1. Ba4HfZr3O12 in Im-3m, No. 229, -2% biaxial strain in the (001) plane: LDA volume 13.9 Å³/atom
2. Ni2Ge in P63/mmc: PET-MAD-S 1.6 (machine-learned potential) volume 11.5 Å³/atom
3. RbLaAu4O8 in I-4, No. 82: MACE-MPA-0+D3(BJ) (machine-learned potential) volume 14.7 Å³/atom
4. In2Al5 in C2/m, No. 12, -1% biaxial strain in the (100) plane: PET-OMAD-S (machine-learned potential) volume 19.1 Å³/atom